Calculations on Rb3NdDy2S6 [C2/m] with r²SCAN+rVV10 yield an E(VB) − E(VB−1) of 0.00 eV.

Calculations on C32H22F2N6NiS4 [P-1] with r²SCAN+rVV10 yield a CBM effective mass of 21.00 m_0.

Calculations on Zn2GaV3O11 [P-1] with r2SCAN meta-GGA yield an avg. Bader vol. (Zn) of 9.8 Å3, an avg. Bader vol. (Ga) of 7.0 Å3, an avg. Bader vol. (V) of 7.2 Å3 and an avg. Bader vol. (O) of 14.2 Å3.

Calculations on TaNiVS4 [Imma] with r2SCAN meta-GGA yield an avg. Bader vol. (Ni) of 12.7 Å3, an avg. Bader vol. (Ta) of 12.4 Å3, an avg. Bader vol. (V) of 9.8 Å3 and an avg. Bader vol. (S) of 21.5 Å3.